interstitial H in amorphous Ga-Zn oxide (Ga:Zn = 5:1), 32 sampled sites that can trap electrons, Fermi level at the conduction band minimum by HSE06 (relaxed in HSE06) (remark: a learned potential made the glass) => share of sites whose stable charge is +1 81 %, share of sites whose stable charge is -1 19 %
hydrogen interstitial (H_i) in low-density amorphous InGaZnO4, density 5.24 g/cc, over 32 sampled electron-trap-capable sites, EC − EF = 0 eV by HISS (remark: a learned potential made the glass) => share of sites whose stable charge is +1 69 %, share of sites whose stable charge is -1 31 %
interstitial H in amorphous In-Zn oxide (In:Zn = 5:1), 28 sampled sites that can trap electrons, Fermi level at the conduction band minimum by DD-PBE0 (remark: a learned potential made the glass) => share of sites whose stable charge is +1 100 %
interstitial H in a non-crystalline In-Ga-Zn mixed oxide (In:Ga:Zn = 1:4:1 by moles of metal), over 32 sampled electron-trap-capable sites, EC − EF = 0 eV by r²SCAN (remark: a learned potential made the glass) => share of sites whose stable charge is +1 100 %